lithium indate (space group I4_1/amd)
functional: PBEsol
bulk modulus B: 103 GPa

ordered Sc0.5Al0.5N (space group P3m1)
functional: PBE
average electron effective mass: 1.08 m0

TiAgGa2 (space group I-4m2)
functional: PBEsol
density of states within about 0.2 eV of the Fermi energy: 0.686 states/eV per atom
Fermi velocity averaged over the Fermi surface: 4.237 10⁵ m/s
Voigt–Reuss–Hill shear modulus: 45.78 GPa
VRH-averaged elastic modulus E: 121.1 GPa
elastic stiffness constant C11: 167.4 GPa
elastic stiffness constant C12: 106.9 GPa

VRuSi (space group F-43m), with the lattice vectors of VCoSi
functional: r2SCAN
density of states within about 0.2 eV of the Fermi energy: 1.213 states/eV per atom
Fermi velocity averaged over the Fermi surface: 2.894 10⁵ m/s